When Pd7Au2 (P-31m) is calculated with EAM (force field), the minimum optical phonon frequency ω_min at the Γ point (imaginary modes negative) is 61.61 cm-1. We ran PET-MAD-S 1.6 (machine-learned potential) on the calcium technetium fluoride CaTcF6 (R-3, rhombohedral) and found that its minimum optical phonon frequency ω_min at the Γ point (imaginary modes negative) is 57.60 cm-1. When Sc2GaZn (Fm-3m) is calculated with PET-OMat-S (machine-learned potential), the minimum optical phonon frequency ω_min at the Γ point (imaginary modes negative) is 149.8 cm-1. When SrAlGeH (P3m1, trigonal) (biaxial ε∥ = -1%, (10-10) plane) is calculated with SevenNet-0 (machine-learned potential), the minimum optical phonon frequency ω_min at the Γ point (imaginary modes negative) is 83.10 cm-1. We ran PET-OMat-S (machine-learned potential) on the yttrium palladium platinum nitride Y4PdPtN4 (Cmmm, orthorhombic) and found that its minimum optical phonon frequency ω_min at the Γ point (imaginary modes negative) is 79.10 cm-1. When cubic antiperovskite Sr3SiO (Pm-3m) is calculated with GGA-PBEsol, the minimum optical phonon frequency ω_min at the Γ point (imaginary modes negative) is 69.98 cm-1. We ran PET-OMAD-S (machine-learned potential) on WZn7 (Fm-3m) and found that its minimum optical phonon frequency ω_min at the Γ point (imaginary modes negative) is 30.79 cm-1. We ran r²SCAN+D3(BJ) on C4H4GaI3N2 (P-1, triclinic) (at 4 GPa) and found that its minimum optical phonon frequency ω_min at the Γ point (imaginary modes negative) is 31.41 cm-1.